Computed values

Crystal & Case & Functional & Remark & Share of the conduction band minimum on layer 1 from the bottom [%] & Share of the conduction band minimum on layer 2 from the bottom [%] & Share of the conduction band minimum on layer 3 from the bottom [%] & Share of the conduction band minimum on layer 4 from the bottom [%] \\
\hline
AbbA-BccB-CaaC-AccA-stacked 4-layer GaS & sites lettered from the bottom, anions in capitals & r²SCAN+rVV10 & not checked against measurements & 12 & 32 & 40 & 17 \\